Task: estimate the PBEsol result for Ti3Mn3GaSi2 (space group P-62m).
Answer: density 6.15 g/cm³, energy above competing phases 93 meV/atom and states at Fermi level 0.85 per eV per atom

Q: What does r²SCAN give for BaGe2O4 (space group P21/c)?
A: The volume is 19 Å³/atom.

Q: What does r²SCAN+rVV10 give for LaYHfSe5 (space group P2_1/c)?
A: The energy of formation is -1.9 eV/atom.

Task: estimate the r²SCAN+rVV10 result for Sr2As (space group R-3m).
Answer: calculated band gap 0.0 eV

Q: What does G0W0 from r²SCAN give for Na2Se2O7 (space group P-1)?
A: The least direct gap by G0W0 from r2SCAN is 7.15 eV and the excess of the least direct gap over the band gap by G0W0 from r2SCAN is 0.05 eV.

Q: What does r²SCAN give for β-Ca2SiO4 (space group P21/c)?
A: The density is 3.33 g/cm³, the energy above competing phases is 14 meV/atom and the cohesive energy is 6.20 eV/atom.
When Ca2SiO4 (P21/c) is measured, the density is 3.31 g/cm³ (β (larnite), X-ray density).

Task: estimate the r²SCAN+U result for InAl2TiO6 (space group Pna2_1) (remark: the magnetic order is undecided).
Answer: net moment 0.1 μB/atom

Q: What does r²SCAN+rVV10 give for Ge2S3F2 (space group Pnma)?
A: The calculated band gap is 3.2 eV.

Task: estimate the r²SCAN result for wurtzite beryllia (space group P6_3mc).
Answer: density 3.03 g/cm³, energy above competing phases -2964 meV/atom and cohesive energy 6.30 eV/atom
In the lab, BeO (P63mc) shows a density of 3.01 g/cm³ (wurtzite, X-ray density) and a cohesive energy of 1183.1 kJ/mol (298 K, enthalpy of atomisation at 298.15 K).

Q: What does r²SCAN give for Ca2MnNbO6 (space group P1)?
A: The lead of the best altermagnetic order over the best other is -59.9 meV per magnetic atom.

Q: What does r²SCAN+rVV10 give for Tl2MoSe4 (space group Pnma)?
A: The volume is 30 Å³/atom.

Task: estimate the r²SCAN result for Ga2NbO5 (space group P2_1/m).
Answer: density 5.55 g/cm³, energy above competing phases 256 meV/atom, cohesive energy 5.40 eV/atom and states at Fermi level 0.04 per eV per atom

Task: estimate the r²SCAN result for KTiCd5 (space group P4/nmm).
Answer: energy of formation 0.0 eV/atom

Q: What does r²SCAN give for MnCo2B2 (space group P-3m1)?
A: The bulk modulus is 183 GPa.

Q: What does r²SCAN give for SrCuC (space group P2_1/c)?
A: The net moment is 0.0 μB/atom.

Q: What does r²SCAN+rVV10 give for PtInGaSe5 (space group C2/c) (nonmagnetic calculation)?
A: The volume is 23 Å³/atom.